First-principles data

compound	space group	theory	formation energy per atom [eV atom⁻¹]
Mg2In5Bi	P4/mmm, no. 123	PBE	0.0